According to strained cells' levels (r2SCAN, without spin-orbit coupling), Hg₂W₃MoSe₈ (P3̄m1, No. 164) (temperature: 600, bands: hse06, carriers: electrons, doping: 19) has an electron deformation potential of 1.6 eV.

At the strained cells' levels (r2SCAN, without spin-orbit coupling) level, marcasite-type OsAs₂ (temperature: 300, bands: hse06, carriers: electrons, doping: 19) shows an electron deformation potential of 1.7 eV.

According to strained cells' levels (r2SCAN, without spin-orbit coupling), Hf4Zr6Rh9AuPb2Bi8 (P-4) (temperature: 900, bands: hse06, carriers: electrons, doping: 19) has an electron deformation potential of 1.9 eV.

At the strained cells' levels (r2SCAN, without spin-orbit coupling) level, cinnabar HgTe (P3₁21, No. 152) (temperature: 300, bands: hse06, carriers: electrons, doping: 19) shows an electron deformation potential of 0.8 eV.

According to strained cells' levels (r2SCAN, without spin-orbit coupling), CsSn₂GeSb₃ (Pnma, No. 62) (temperature: 900, bands: hse06, carriers: electrons, doping: 19) has an electron deformation potential of 2.2 eV.

According to strained cells' levels (r2SCAN, without spin-orbit coupling), Cs₄CdGa₁₂Sb₆P₄ (Cm, No. 8) has an electron deformation potential of 2.8 eV.

According to strained cells' levels (r2SCAN, without spin-orbit coupling), CsNaSn₂Sb₂ (R3m, No. 160) has an electron deformation potential of 1.5 eV.

At the strained cells' levels (r2SCAN, without spin-orbit coupling) level, ordered Mg₀.₂₅Zn₀.₇₅Te (I4̄2m, No. 121) shows an electron deformation potential of 5.6 eV.